Calculations on orthorhombic perovskite-type calcium titanate (001) covered by indium(101) with r2SCAN+rVV10 yield a spacing of 2.43 Å.
Calculations on BaO-ended cubic perovskite-type barium stannate (001) covered by nickel monoaluminide (110) with r2SCAN+rVV10 yield a spacing of 2.73 Å.
Calculations on germanium dioxide (100) (rutile type) covered by iridium(001) with r2SCAN+rVV10 yield a spacing of 1.55 Å.
With r2SCAN+rVV10, we obtain for Pb(001) on LaScO3(100) (orthorhombic perovskite structure) a spacing of 2.48 Å.
Calculations on Co2Si-type dinickel silicide (101) covered by cobalt(0001) with r2SCAN+rVV10 yield a spacing of 1.76 Å.
Calculations on Pb-ended tetragonal perovskite-type lead titanate (100) covered by silver(001) with r2SCAN+rVV10 yield a spacing of 2.70 Å.
With r2SCAN+rVV10, we obtain for wurtzite-type gallium nitride (101̄0) covered by iron(110) a spacing of 1.84 Å.
With r2SCAN+rVV10, we obtain for silica(101) (α-cristobalite type) covered by osmium(0001) a spacing of 2.32 Å.
With r2SCAN+rVV10, we obtain for rutile-type iridium oxide (101) covered by titanium aluminide (101) a spacing of 1.01 Å.
With r2SCAN+rVV10, we obtain for calcite-type magnesium carbonate (101̄4) covered by nickel(001) a spacing of 2.17 Å.
Calculations on scheelite-type YLF(112) covered by cobalt(0001) with r2SCAN+rVV10 yield a spacing of 2.10 Å.
Calculations on titanium dioxide (110) (rutile type) covered by cadmium(0001) with r2SCAN+rVV10 yield a spacing of 2.28 Å.
With r2SCAN+rVV10, we obtain for Li-ended γ-LiAlO2-type lithium aluminate (101) covered by aluminum(001) a spacing of 1.60 Å.
With r2SCAN+rVV10, we obtain for X1 oxyorthosilicate-type lanthanum oxyorthosilicate (100) covered by rhodium(001) a spacing of 2.28 Å.
Calculations on gallium oxide (0001) (corundum type) covered by nickel(001) with r2SCAN+rVV10 yield a spacing of 1.73 Å.
Calculations on hafnium oxide (100) (polar orthorhombic hafnia type) covered by cadmium(0001) with r2SCAN+rVV10 yield a spacing of 2.59 Å.
Calculations on germanium dioxide (110) (rutile type) covered by cobalt(0001) with r2SCAN+rVV10 yield a spacing of 1.93 Å.
Calculations on Ru(0001) on CaMoO4(001) (scheelite structure) with r2SCAN+rVV10 yield a spacing of 1.89 Å.
With r2SCAN+rVV10, we obtain for Al-ended 211 MAX-type Ti₂AlC(0001) covered by CuPd(110) a spacing of 1.83 Å.
Calculations on zircon-type hafnium silicate (101) covered by iridium(111) with r2SCAN+rVV10 yield a spacing of 2.32 Å.
With r2SCAN+rVV10, we obtain for rutile-type magnesium fluoride (110) covered by copper(111) a spacing of 2.14 Å.
Calculations on rhombohedral perovskite-type lanthanum aluminate (101̄0) covered by ruthenium aluminide (110) with r2SCAN+rVV10 yield a spacing of 1.53 Å.
Calculations on Al-ended 312 MAX-type titanium aluminum carbide 312 (0001) covered by rhodium(111) with r2SCAN+rVV10 yield a spacing of 1.90 Å.
Calculations on ilmenite-type zinc metatitanate (101̄4) covered by gallium(010) with r2SCAN+rVV10 yield a spacing of 1.44 Å.
Calculations on Re(0001) on CeO2(111) (fluorite structure) with r2SCAN+rVV10 yield a spacing of 1.29 Å.
Calculations on sinoite-type disilicon dinitride oxide (010) covered by indium(101) with r2SCAN+rVV10 yield a spacing of 2.28 Å.
With r2SCAN+rVV10, we obtain for Si-ended W5Si3-type pentatungsten trisilicide (110) covered by titanium aluminide (101) a spacing of 1.74 Å.
Calculations on rock salt-type barium oxide (110) covered by vanadium(110) with r2SCAN+rVV10 yield a spacing of 1.35 Å.
With r2SCAN+rVV10, we obtain for spinel-type magnesium aluminate (001) covered by vanadium(110) a spacing of 1.88 Å.
With r2SCAN+rVV10, we obtain for rhombohedral trifluoride-type aluminum fluoride (112̄0) covered by scandium(0001) (remark: the interface didn't stay intact) a spacing of 1.01 Å.
With r2SCAN+rVV10, we obtain for B-type pentoxide-type tantalum pentoxide (100) covered by magnesium(0001) a spacing of 1.81 Å.
Calculations on Tl(0001) on YPO4(100) (zircon structure) with r2SCAN+rVV10 yield a spacing of 2.38 Å.